Calculations on Li on Ga's site next to interstitial H in β-Ga2O3 in C2/m (charge 0, spin 1/2, on the Ga site with 4 O at a mean 1.84 Å, about C1 symmetry, nucleus: Ga with 6 O at 1.92 to 2.08 Å, 2.0 Å from the atom with the most spin) with DD-PBE0 on HSE06 geometries yield a spin-up minus spin-down electron count in the atom's Voronoi cell of -0.006 electrons.